DFT results

Compound  System  Theory  Remark  Peak interlayer shear stress (out of AbC AbC stacking) [MPa]
HfSSe/HfS2 van der Waals bilayer sliding from AbC AbC to AbC BcA stacking, upper HfSSe layer with Se facing HfS2, S facing vacuum and Hf in between  anion positions in capital letters, lowest plane first, strained to remove the lattice mismatch  DFT (LDA)  not checked against measurements  635